DFT results

We ran DFT-PBEsol on orthorhombic ordered In₀.₇₅Ga₀.₂₅Te (No. 47) (-0.8% [010] uniaxial strain) and found that its N(E) within ~0.2 eV of E_F is 0.439 states/eV per atom, its total energy per atom referenced to zero strain is 0.257 meV per atom and its uniaxial stress (tension positive) is -0.514 GPa.
When cubic intermetallic HfPd₇ (No. 225) (under 3 GPa pressure) is calculated with optB86b-vdW, the N(E) within ~0.2 eV of E_F is 0.883 states/eV per atom.
We ran DFT (LDA) on Hf2MnCo3 (R-3m) (-1% biaxial strain in the (0001) plane) and found that its N(E) within ~0.2 eV of E_F is 1.107 states/eV per atom, its DOS spin polarization near E_F is 5.68 % and its highest spin moment of any atom is 1.300 μB.
When hexagonal intermetallic YAl₂Ga₆ (No. 191) is calculated with PBEsol+SOC (remark: doubtful: the k-mesh, or the interpolation on it, may be too coarse), the N(E) within ~0.2 eV of E_F is 0.355 states/eV per atom.
We ran DFT-PBEsol on rhombohedral intermetallic Fe₄CoAl₂ (No. 166) and found that its N(E) within ~0.2 eV of E_F is 0.886 states/eV per atom, its DOS spin polarization near E_F is 12.33 %, its highest spin moment of any atom is 2.051 μB, its magnetocrystalline anisotropy energy (positive for an easy axis) is 0.090 meV per atom, its E_MCA/V (easy axis positive) is 1.280 MJ/m³ and its orbital moment m_orb of the most strongly magnetic element is 0.042 μB.
When orthorhombic titanium niobium vanadium silicide (Ti₂NbVSi₄) (No. 47) (-1.5% biaxial strain parallel to (010)) is calculated with DFT-r2SCAN, the N(E) within ~0.2 eV of E_F is 0.459 states/eV per atom, the total energy per atom referenced to zero strain is 7.379 meV per atom and the mean biaxial stress (tension positive) is -5.686 GPa.
We ran DFT-PBEsol on hexagonal Hf₄C₂AsSe (No. 187) and found that its N(E) within ~0.2 eV of E_F is 0.306 states/eV per atom.
We ran DFT-r2SCAN on Ni4AuSn5 (P4/mmm) (remark: doubtful) and found that its N(E) within ~0.2 eV of E_F is 0.544 states/eV per atom.
We ran DFT (LDA) on orthorhombic indium telluride (In₂Te) (No. 63) (under 4 GPa pressure) and found that its N(E) within ~0.2 eV of E_F is 0.422 states/eV per atom.
When orthorhombic intermetallic PdAg₂CuSn₂ (No. 71) is calculated with DFT-r2SCAN, the N(E) within ~0.2 eV of E_F is 0.344 states/eV per atom.
When PtAg2CuAl4 (P3m1) is calculated with TPSS, the N(E) within ~0.2 eV of E_F is 0.185 states/eV per atom.
When cubic intermetallic DyAgCu₄ (No. 216) (+2% biaxial strain parallel to (111)) is calculated with OFR2 (remark: doubtful), the N(E) within ~0.2 eV of E_F is 1.399 states/eV per atom.
When MgTaRh2 (P4/mmm) is calculated with PBEsol+SOC (remark: doubtful: it relaxed to a cell whose proportions differ from the given one's by over 8%), the N(E) within ~0.2 eV of E_F is 0.800 states/eV per atom, the average band velocity magnitude at E_F is 3.141 10⁵ m/s, the elastic stiffness coefficient c11 is 151.3 GPa, the elastic stiffness coefficient c12 is 174.7 GPa, the elastic stiffness coefficient c13 is 132.2 GPa and the elastic stiffness coefficient c33 is 178.9 GPa.
We ran DFT-HSE06 on cubic intermetallic RhSn (No. 198) (under 4.5 GPa pressure) and found that its N(E) within ~0.2 eV of E_F is 0.173 states/eV per atom.
When Ir8Pt (I4/mmm) is calculated with DFT (LDA), the N(E) within ~0.2 eV of E_F is 1.010 states/eV per atom.
We ran r²SCAN+rVV10 on rhombohedral molybdenum diselenide (No. 166) and found that its N(E) within ~0.2 eV of E_F is 0.357 states/eV per atom.